Computed values

We ran ωB97M-V//ωB97X-D3(BJ) on the gas-phase dissociative electron attachment e⁻ + Se(NEtMe)(OH) → Se(NEtMe) + OH⁻ (remark: not checked against measurements) and found that its thermochemical onset at 0 K is 0.87 eV.

When gas-phase OH⁺ formation via e⁻ + Ca(OH)2 → Ca(OH) + OH⁺ + 2e⁻ is calculated with r2SCAN-D4//ωB97X-D3(BJ) (remark: not checked against measurements), the thermochemical onset at 0 K is 17.53 eV.